Co2FeGe4 [C2/m, monoclinic], +2.4% (001) biaxial strain / BEEF-vdW / net magnetic moment μ: 0.2 Bohr magnetons per atom
CrZr4C2N3 [I4mm, tetragonal] / r²SCAN (remark: not the ground state; doubtful) / formation energy: -1.3 eV per atom
In2SeS [P21/m, monoclinic] / MS-PBEl (remark: doubtful: it includes the strain energy of another functional's geometry) / formation energy: -0.5 eV per atom
Sn2Zn4La3 [C2/m, monoclinic] / r²SCAN / average of the 3 shortest interatomic distances from the Zn site: 2.652 Å